Simulation summary

## tetragonal Al8Si (space group I4/mmm, no. 139)
PET-MAD-S 1.6 (machine-learned potential) results
Voigt–Reuss–Hill shear modulus: 24.00 GPa
E_Hill: 66.02 GPa
C11: 123.3 GPa
C12: 64.47 GPa
C13: 76.84 GPa
C33: 110.7 GPa

## orthorhombic scandium tantalate (space group Cmmm, no. 65)
revTPSS results
volume: 12.1 Å^3/atom

## monoclinic NbW3Al4 (space group Pm, no. 6)
r2SCAN results
near-Fermi-level density of states (DOS, window half-width ≈ 0.2 eV): 0.431 states/eV per atom

## BeZn2Te3 (space group Imm2)
optB88-vdW results
volume: 27.0 Å^3/atom

## monoclinic Y6Ge3Se2S (space group C2/m, no. 12), +0.75% biaxial strain in the (001) plane
HSE06 results
near-Fermi-level density of states (DOS, window half-width ≈ 0.4 eV): 0.152 states/eV per atom
energy difference ΔE with respect to the unstrained lattice: 1.121 meV per atom
half-trace of the in-plane stress tensor (compression negative): 1.009 GPa

## tetragonal CsLiPdH2 (space group I4mm, no. 107)
PBEsol results
remark: without LO-TO splitting
top zone-centre optical mode: 1851 cm⁻¹

## tetragonal BaZrN2 (space group I-42d, no. 122)
PBEsol results
longitudinal sound velocity vl (polycrystalline): 4.682 km/s
aggregate shear-wave velocity VS: 2.223 km/s
Debye characteristic temperature from elastic data: 279.3 K

## tetragonal TaRh2Al (space group P4/mmm, no. 123)
r2SCAN results
near-Fermi-level density of states (DOS, window half-width ≈ 0.2 eV): 0.479 states/eV per atom
average band velocity magnitude at EF: 6.178 10⁵ m/s